Computed values

Within BEEF-vdW on rev-vdW-DF2 geometries, an ordered monolayer of the carboxylic acid C9H18O2 (R-COOH → RCOO* + ½ H2, R = octyl) on (111) face of bare platinum (remark: not checked against measurements; a small difference, which magnifies errors) is found to have a differential reaction energy per molecule from 3.75 to 4.28 molecules/nm² (negative = favorable) of -0.9 eV and a differential reaction energy per molecule from 4.28 to 5.00 molecules/nm² (negative = favorable) of 0.4 eV.